Calculations on the (100) facet of cubic Be5Pd (F-43m, no. 216) (terminated by half a layer of Be, with 2 Be beneath) with DFT (r2SCAN) yield an out-of-plane displacement of outer beryllium atoms (positive away from the slab centre) of -0.44 angstrom.
With DFT (r2SCAN), we obtain for the (110) facet of cubic Ir3Ba2O9 (I23, no. 197) (O-terminated, with Ir beneath) a workfunction of 4.32 eV.